Crystal & Symmetry & Case & Theory & Remark & Result & measured \\
\hline
orthorhombic HfZr3O8 & Pmm2, orthorhombic & uniaxially strained by -2.4% along [010] & HSE06@PBE & - & theoretical E_g (direct) 6.235 eV & - \\
hexagonal Pd2CuBi & P-6m2, hexagonal & - & PBEsol & - & density ρ 10.70 g/cc; mean NN distance 2.633 Å; a-axis lattice constant 3.998 Å; lattice constant c 5.443 Å; average nearest-neighbor distance at the 6-coordinate Bi site 2.714 Å & - \\
monoclinic W3MoGeSi7 & Cm, monoclinic & +2.4% biaxial strain parallel to (001) & PBEsol & - & volume 14.1 Å³/atom & - \\
rhombohedral barium metatitanate & R3m, rhombohedral & +1.5% biaxial strain parallel to (0001) & PBE & doubtful: the result may have an error that comes from the set-up or the analysis & direction-averaged hole mass m_h (harmonic mean) 1.463 m₀ & - \\
hexagonal Co2Ni2SiGe & P-6m2, hexagonal & at a pressure of 8 GPa & LDA & - & theoretical E_g 0.00 eV & - \\
tetragonal K2SrH2Br2 & P4/mmm, tetragonal & at a pressure of 2 GPa & HSE06@PBE & - & theoretical E_g (direct) 3.956 eV & - \\
fluorite-type cobalt disilicide & Fm-3m, cubic & +2.4% biaxial strain parallel to (001) & PBEsol & - & D(E) averaged from about 0.2 eV below to about 0.2 eV above E_F 0.355 states/eV per atom; mean Fermi velocity ⟨v_F⟩ 7.148 10⁵ m/s; strain energy E_s 9.663 meV atom⁻¹; average in-plane stress (tensile positive) 5.317 GPa & - \\
rhombohedral ScGaO3 & R3c, rhombohedral & uniaxially strained by -3% along [0001] & PBE & doubtful & direction-averaged hole mass m_h (harmonic mean) 0.994 m₀ & - \\
TiNbCo4 & F-43m & +1.5% biaxial strain in the (001) plane & SevenNet-l3i5 (machine-learned potential) & - & strain energy E_s 3.868 meV atom⁻¹; average in-plane stress (tensile positive) 3.288 GPa & - \\
monoclinic Sb4Se3Te3 & C2, monoclinic & - & HSE06@PBE & - & theoretical E_g 0.48 eV & Sb2Se1.5Te1.5 (alloy): optical gap 0.09 eV (optical properties) \\
BeZnSeTe & P3m1 & +1.5% biaxial strain in the (0001) plane & PBEsol & - & a-axis lattice constant 4.016 Å; lattice constant c 6.533 Å; density ρ 5.113 g/cc; mean NN distance 2.413 Å; min. Te–1NN distance 2.432 Å; distance from Te to its farthest first-shell neighbor 2.552 Å & - \\
Co5Cu3 & P-6m2 & - & PBE & - & a-axis lattice constant 2.515 Å; lattice constant c 16.57 Å; density ρ 8.877 g/cc; mean NN distance 2.485 Å; min. Cu–1NN distance 2.515 Å; distance from Cu to its farthest first-shell neighbor 2.591 Å & - \\